Simulation summary

Compound; Case; Functional; Remark; Ga 1s binding energy shift without final-state effects, relative to the Ga average in the defect-free film [eV]; Initial-state Ga 1s core-level binding energy shift relative to the same atom in the defect-free structure [eV]
melt-quenched amorphous InGaZnO4 (quench rate 270 K/ps); "Ga atom (bonded to 4 O; 3.71 Å from the defect) at interstitial H (charge -1; as a hydroxyl; nearest metals Zn at 2.4 Å, Ga at 2.4 Å, Ga at 2.5 Å, In at 2.7 Å and Zn at 2.7 Å)"; r²SCAN; "not checked against measurements; a learned potential made the glass; the structure isn't a minimum in HSE06; it may ionize in a larger cell; metals trap two of the electrons, and in HSE06 such forms are almost never as stable as charge +1; without the cell's charged background, about 0.2 eV higher per unit of positive charge; with the core hole its sign may differ"; -0.23; -0.03